Simulation summary

Sn at the (11-22)[1-100] symmetric tilt grain boundary in hcp Ru, substitutional solute on the Ru site, 1.06 atoms nm⁻²
functional: r2SCAN meta-GGA
shortest Sn-Ru distance: 2.69 Å
Bader charge of the Sn solute: 0.61 e
expansion normal to the boundary, relative to the clean one: 0.03 Å